orthorhombic SnSr₂Si₂ (space group Cmmm, no. 65) by hybrid DFT (HSE06) -> computed band-gap energy 0.00 eV
triclinic Sn₅Tl₄S₁₂ (space group P-1, no. 2) by hybrid DFT (HSE06) -> computed band-gap energy 2.08 eV; vs experiment: band gap 1.51 eV
Ca3Cu4Ge4 (space group Immm) by DFT (r2SCAN) -> computed band-gap energy 0.00 eV
monoclinic MoNb₂Mg₂O₈ (space group C2/c, no. 15) by r²SCAN+U -> computed band-gap energy 0.66 eV
CdCrSnS4 (space group Imma) by hybrid DFT (HSE06) -> computed band-gap energy 0.00 eV
tetragonal TiFeO₄ (space group I-4m2, no. 119) by hybrid DFT (HSE06) -> computed band-gap energy 0.00 eV
hexagonal CaSrGe (space group P-62m, no. 189) by hybrid DFT (HSE06) -> computed band-gap energy 0.21 eV
FrRb4Au5 (space group P4/mmm) by hybrid DFT (HSE06) -> computed band-gap energy 0.46 eV